Within rSCAN, Be2Si2AsP3 (Pm) is found to have an energy of mixing from BeSiP2 and BeSiAs2 in the Pmn21 structure of 7.140 meV/atom.